Sr2RuGaN [P4/mmm], neutral missing Sr atom (v_Sr), cell size N_atoms = 30 by rev-vdW-DF2 -> DOS near E_F (about ±0.4 eV) 0.500 states/eV per atom
RuCo4Ni3 [Pmm2] by DFT-PBEsol (remark: without LO-TO splitting) -> highest Γ-point phonon frequency 281 cm-1